Compound, Symmetry, Theory, Energy of formation [eV/atom]
SnInO4, I-4m2, optB88-vdW, -1.3